DFT results

[DFT (LDA)] intermetallic SrPtZn (Pnma, #62): enthalpy of formation = -0.71 eV atom⁻¹
[DFT-r2SCAN] Tb3GaC (terbium gallium carbide) (Pm-3m, #221): enthalpy of formation = -0.57 eV atom⁻¹
[DFT-r2SCAN] TiRhAl5 (P4/mmm): enthalpy of formation = -0.61 eV atom⁻¹
[DFT-HSE06] ZnIn2Te4 (I-4): enthalpy of formation = -0.51 eV atom⁻¹